Calculated properties

Task: estimate the PBE result for Co2Cu2AlGaAs2 (P21) (2 + 2 superlattice).
Answer: density of states within about 0.4 eV of the Fermi level 0.446 states/eV per atom

Q: What does optB88-vdW give for TiPtSi2 (Pmn21)?
A: The formation energy is -0.54 eV per atom.

Q: What does LDA give for HfZrS<sub>2</sub>Te<sub>2</sub> (Pm, No. 6)?
A: The density of states within about 0.4 eV of the Fermi level is 0.217 states/eV per atom.

Task: estimate the PBEsol result for Mg<sub>2</sub>LiAu (R-3m, No. 166) (SL with (m, n) = (2, 2)).
Answer: theoretical band gap 0.00 eV